First-principles data

| Crystal | Symmetry | Functional | Result |
|---|---|---|---|
| Al2AuMgBa | Imm2, no. 44 | r2SCAN meta-GGA | mean net atomic charge of Ba from Bader analysis 1.21 e; mean net atomic charge of Mg from Bader analysis 1.43 e; mean net atomic charge of Au from Bader analysis -2.28 e; mean net atomic charge of Al from Bader analysis -0.18 e |
| Pd5Mg2Y | I4/mmm, no. 139 | r2SCAN meta-GGA | mean net atomic charge of Y from Bader analysis 1.75 e; mean net atomic charge of Mg from Bader analysis 1.58 e; mean net atomic charge of Pd from Bader analysis -0.98 e |
| MoW2Nb | Fm-3m, no. 225 | r2SCAN meta-GGA | number of 4d electrons per niobium atom in filled states 4.3; normalized first moment of the occupied Nb 4d projected density of states about EF -2.50 eV; number of 5d electrons per tungsten atom in filled states 4.9; normalized first moment of the occupied W 5d projected density of states about EF -2.51 eV; number of 4d electrons per molybdenum atom in filled states 5.2; normalized first moment of the occupied Mo 4d projected density of states about EF -2.70 eV |
| Ir3TaCa2 | P63/mmc, no. 194 | r2SCAN meta-GGA | average Bader volume of Ca 12.3 Å³; average Bader volume of Ta 15.5 Å³; average Bader volume of Ir 23.8 Å³ |
| CrPO4 | Pnma | r2SCAN+U | ∂Eg/∂p 30.6 meV/GPa; calculated band gap volume deformation potential -2.75 eV; calculated dE_g^dir/d ln V -2.43 eV; volume scaling exponent of the magnetic moment 0.03; B 89.9 GPa |
| tachyhydrite (CaMg2Cl6·12H2O) | - | r2SCAN+rVV10 | stiffness matrix element C15 -2.3 GPa |
| Sn2CuMgLa | I-4m2, no. 119 | r2SCAN meta-GGA | ρ_calc 6.40 g cm⁻³ |
| InGaO3 | R-3 | r2SCAN meta-GGA | electric field gradient Vzz at In 5.03 ×10²¹ V/m²; EFG asymmetry (In) 0.00; magnitude of the In quadrupole coupling constant 93.8 MHz; highest nuclear quadrupole resonance frequency of indium 15.6 MHz; electric field gradient Vzz at Ga 2.13 ×10²¹ V/m²; EFG asymmetry (Ga) 0.00 |
| Mn2ZnCuBa2F14 | C2/c, no. 15 | r2SCAN+U | heat of formation -3.06 eV per atom |
| Ca2Pt3In5 | Cmc21 | r2SCAN meta-GGA | Ca 3d projected DOS at the Fermi level (states/eV per Ca atom) 0.36; Pt 5d projected DOS at the Fermi level (states/eV per Pt atom) 0.26; In 5s projected DOS at the Fermi level (states/eV per In atom) 0.075; In 5p projected DOS at the Fermi level (states/eV per In atom) 0.48 |
| Ni6NbHf | P-6m2, no. 187 | r2SCAN meta-GGA | Hf 5d projected DOS at the Fermi level (states/eV per Hf atom) 0.29; Nb 4d projected DOS at the Fermi level (states/eV per Nb atom) 0.94; Ni 3d projected DOS at the Fermi level (states/eV per Ni atom) 0.39 |
| Pd3S8 | R-3 | r2SCAN meta-GGA | rigidity modulus 21.0 GPa; E-modulus 57.5 GPa; Poisson's coefficient ν 0.37; ρ_calc 4.74 g cm⁻³; B 75.6 GPa; universal elastic anisotropy index 1.4 |
| Mg3Ti3In2 | Pm | r2SCAN meta-GGA | average Bader volume of Mg 7.0 Å³; average Bader volume of Ti 20.7 Å³; average Bader volume of In 37.4 Å³ |
| Co2TiY | P4/mmm, no. 123 | r2SCAN meta-GGA | rigidity modulus 61.1 GPa; E-modulus 154 GPa; Poisson's coefficient ν 0.26; ρ_calc 6.58 g cm⁻³; B 106 GPa; universal elastic anisotropy index 0.17 |
| Ga2MgCa4 | R-3m, no. 166 | r2SCAN meta-GGA | ħω_p 1.75 eV; rms electron group velocity at EF 2.19 ×10⁵ m/s; ρ0 × λ 42.7 ×10⁻¹⁶ Ω m²; ωp,min 1.62 eV; ωp,max 1.81 eV; best-axis ρλ 41.0 ×10⁻¹⁶ Ω m² |
| MnAlCl5 | C2/c | r2SCAN+U+rVV10 | net spin moment 0.00 μB/atom |
| Li2Rb3F6 | Fmmm, no. 69 | r2SCAN meta-GGA | number of 4p electrons per rubidium atom in filled states 6.0; normalized first moment of the occupied Rb 4p projected density of states about EF -6.93 eV; number of 2p electrons per fluorine atom in filled states 5.7; normalized first moment of the occupied F 2p projected density of states about EF -1.01 eV |
| WYO4 | Cmmm, no. 65 | r2SCAN+U | stiffness matrix element C11 416 GPa; stiffness matrix element C12 37.5 GPa; stiffness matrix element C13 177 GPa; stiffness matrix element C22 331 GPa; stiffness matrix element C23 104 GPa; stiffness matrix element C33 416 GPa |
| Mo2YLaSi2C | Cm, no. 8 | r2SCAN meta-GGA | V/N 18.6 Å³/atom |
| AuLa6N | R-3, no. 148 | r2SCAN meta-GGA | average Bader volume of La 34.9 Å³; average Bader volume of Au 37.6 Å³; average Bader volume of N 15.4 Å³ |
| MnH2Cl6 | C2/c | HSE06 hybrid DFT | max abs(m) in Mn atomic spheres 3.05 μ_B |
| AlZn5Ag6 | Cmmm, no. 65 | r2SCAN meta-GGA | unscreened Drude ħω_p 8.59 eV; lowest bare plasma energy over all polarisations 8.37 eV; position of the lowest plasmon resonance 10.99 eV; plasmonic FOM (−Re ε/Im ε) at 633 nm 0.54; total solar absorptance of an opaque surface 21 %; daylight transmission at 10 nm thickness 29 % |
| Ga3CoBa | Pm-3m, no. 221 | r2SCAN meta-GGA | interband ε2 at 0.5 eV 38; interband ε2 at 0.75 eV 27; interband ε2 at 1 eV 23; interband ε2 at 1.25 eV 24; interband ε2 at 1.5 eV 21; interband ε2 at 2 eV 22 |
| FeCoIr2Be2Si2 | P-4m2 | r2SCAN meta-GGA | interband ε2 at 3 eV 15; interband ε2 at 5 eV 6.9 |